Computed values

compound, symmetry, lab value, theory, remark, result
Al4N3As, #156, -, r2SCAN+D3(BJ), doubtful: the cell may not be fully relaxed, crystal density 2.433 g/cc; cell length c 36.61 Å
ordered Cd1.5Zn1.5CSe, #35, -, DFT-PBE, -, crystal density 6.226 g/cc; average nearest-neighbour interatomic distance 2.284 Å; unit-cell edge length a 7.416 Å; b-axis lattice constant 8.228 Å; cell length c 6.253 Å; ⟨d⟩ from the Se site to its 4 NNs 2.697 Å
BiAgS2, #166, "a = 4.07, c = 19.06 Å (β, matildite); BiAgS2 (matildite, P-3m1): density 7.07 g/cm³", DFT-r2SCAN, -, crystal density 7.116 g/cc; average nearest-neighbour interatomic distance 2.799 Å; unit-cell edge length a 4.027 Å; cell length c 18.99 Å; ⟨d⟩ from the Ag site to its 6 NNs 2.785 Å
Li2Co3BiO8, R-3m, -, DFT-PBEsol, -, crystal density 6.034 g/cc; average nearest-neighbour interatomic distance 1.916 Å; unit-cell edge length a 5.709 Å; cell length c 15.43 Å; ⟨d⟩ from the Bi site to its 6 NNs 2.192 Å